First-principles data

Task: estimate the DFT (r2SCAN) result for Sn8Co [P-62m].
Answer: CIE L* 89, a* 0.00, b* 0.00 and C* 1

Q: What does DFT (r2SCAN) give for Sr2AgIn7 [P-4m2]?
A: The CIE L* is 82, the a* is 4, the b* is -4 and the C* is 6.

Task: estimate the r2SCAN+rVV10 result for La4IrS3 [Cmmm].
Answer: CIE L* 55, a* 2, b* -15 and C* 15

Task: estimate the r2SCAN+rVV10 result for CrCaC [P4/nmm].
Answer: CIE L* 72, a* -7, b* 15 and C* 16

Task: estimate the DFT (r2SCAN) result for V4Ru5Ga [P4/mmm].
Answer: CIE L* 82, a* -1, b* -2 and C* 2

Task: estimate the DFT (r2SCAN) result for LaRh2Zn9 [I41/amd].
Answer: CIE L* 82, a* -1, b* 3 and C* 3

Task: estimate the DFT (r2SCAN) result for Al12Mg16Y [I-43m].
Answer: CIE L* 92, a* 0.00, b* 0.00 and C* 0.00

Q: What does DFT (r2SCAN) give for CaCu5-type Cu5Yb?
A: The CIE L* is 84, the a* is 2, the b* is 7 and the C* is 7.

Task: estimate the DFT (r2SCAN) result for Ga3Pd8La3 [C2/m].
Answer: CIE L* 76, a* 3, b* 3 and C* 4

Task: estimate the r2SCAN+rVV10 result for SrY5Se6 [C2/m].
Answer: CIE L* 73, a* 14, b* 64 and C* 65

Q: What does DFT (r2SCAN) give for In2Cu2PdNiTi2 [P-4m2]?
A: The CIE L* is 71, the a* is -2, the b* is 0.00 and the C* is 2.

Q: What does DFT (r2SCAN) give for SnCd2Li4 [R-3m]?
A: The CIE L* is 71, the a* is 15, the b* is 2 and the C* is 16.

Task: estimate the DFT (r2SCAN) result for Sn2Pt2La [P21/m].
Answer: CIE L* 76, a* 0.00, b* 13 and C* 13

Q: What does DFT (r2SCAN) give for YHf2B6 [P6/mmm]?
A: The CIE L* is 72, the a* is -1, the b* is -3 and the C* is 3.

Q: What does DFT (r2SCAN) give for PtPdGe2 [Pmc21]?
A: The CIE L* is 79, the a* is -2, the b* is 1 and the C* is 2.

Q: What does DFT (r2SCAN) give for Ru3WV4 [Pmmm]?
A: The CIE L* is 82, the a* is 1, the b* is -2 and the C* is 2.

Task: estimate the DFT (r2SCAN) result for Sn3Hf5S [P63/mcm].
Answer: CIE L* 75, a* 1, b* 3 and C* 3

Q: What does DFT (r2SCAN) give for Zr2SbAs [P63/mmc]?
A: The CIE L* is 74, the a* is 0.00, the b* is 0.00 and the C* is 0.00.

Task: estimate the DFT (r2SCAN) result for GaZrY2N [P4/mmm].
Answer: CIE L* 79, a* -2, b* 0.00 and C* 2

Q: What does DFT (r2SCAN) give for Pd7Ge2Te [I4/mmm]?
A: The CIE L* is 79, the a* is -1, the b* is 6 and the C* is 6.

Q: What does DFT (r2SCAN) give for AlIn2 [C2/c]?
A: The CIE L* is 96, the a* is 0.00, the b* is 0.00 and the C* is 0.00.

Q: What does r2SCAN+rVV10 give for La6Ge2SeS3 [C2/m]?
A: The CIE L* is 60, the a* is 4, the b* is 1 and the C* is 4.

Q: What does DFT (r2SCAN) give for Zn4AgPt3Ba2 [P-4m2]?
A: The CIE L* is 78, the a* is 3, the b* is 4 and the C* is 4.

Q: What does DFT (r2SCAN) give for Hf3TiC4 [Pm-3m]?
A: The CIE L* is 72, the a* is 0.00, the b* is 1 and the C* is 1.

Task: estimate the DFT (r2SCAN) result for Al2Au5 [C2/c].
Answer: CIE L* 87, a* 1, b* 5 and C* 5

Q: What does DFT (r2SCAN) give for InCo [P6/mmm]?
A: The CIE L* is 79, the a* is -3, the b* is 3 and the C* is 4.

Q: What does DFT (r2SCAN) give for Ag5RhLa6 [Cmmm]?
A: The CIE L* is 77, the a* is -9, the b* is 3 and the C* is 9.

Q: What does DFT (r2SCAN) give for AlPd8Se2 [C2/m]?
A: The CIE L* is 79, the a* is 1, the b* is 6 and the C* is 6.

Q: What does DFT (r2SCAN) give for Ca5Al2 [R-3m]?
A: The CIE L* is 78, the a* is -4, the b* is 8 and the C* is 9.

Q: What does DFT (r2SCAN) give for Mg2Pt3Zn [Cmmm]?
A: The CIE L* is 81, the a* is 1, the b* is 4 and the C* is 4.

Q: What does DFT (r2SCAN) give for W3Ge [Pm-3n]?
A: The CIE L* is 79, the a* is -3, the b* is 0.00 and the C* is 3.

Task: estimate the DFT (r2SCAN) result for SrMg2Al [Cmcm].
Answer: CIE L* 87, a* -2, b* 0.00 and C* 2